DFT results

gold indium antimonide (Au2InSb2) (P63/mmc) by PET-OMAD-S (machine-learned potential) => atomic volume 24.0 A^3/atom
Rh-Ag compound Rh7Ag (Fm-3m), biaxial ε∥ = +1.2%, (001) plane by DFT (PBEsol) => atomic volume 14.0 A^3/atom
La4AsS7 (P-4m2) by SG4 => atomic volume 21.7 A^3/atom
scandium hafnium tantalum oxide (ScHfTaO6) (P-31c), biaxial ε∥ = -1.5%, (0001) plane by DFT (PBEsol) => atomic volume 11.8 A^3/atom